We ran DFT-LDA on LiRuAl2 in Fm-3m, cubic (on the lattice of LiRuGa2) and found that its density of states within about 0.2 eV of the Fermi energy is 0.370 states/eV per atom and its Fermi velocity averaged over the Fermi surface is 7.509 10⁵ m/s.